With DFT (LDA), we obtain for Na2CO3 (C2/m) (-2.4% biaxial strain in the (001) plane) a calculated minimum direct energy gap of 4.326 eV.

Calculations on Pb3ZrO5 (I4/mcm, tetragonal) (on the lattice of Pb3TiO5) with DFT (PBEsol) yield a calculated minimum direct energy gap of 1.981 eV.